First-principles data

RuCp2 adsorbed on amorphous SiO2 with 4.1 Si-CH3 per nm², coverage 0.69 × 10¹⁴ cm⁻², molecular state by RPA+rSE@PBEsol//r2SCAN+rVV10 (remark: not checked against measurements; one small patch, and a learned potential made the glass) => E<sub>slab</sub>+ads − E<sub>slab</sub> − E<sub>ads</sub>,free -0.49 eV
TaCl<sub>5</sub> adsorbed on fluorinated monoclinic HfO<sub>2</sub>(001) with 7.6 bridging F per nm², coverage 0.95 × 10¹⁴ cm⁻², molecular state by rev-vdW-DF2//r2SCAN+rVV10 (remark: not checked against measurements; one of several forms of this termination; the surface is metastable, as it has a lower form) => E<sub>slab</sub>+ads − E<sub>slab</sub> − E<sub>ads</sub>,free -1.40 eV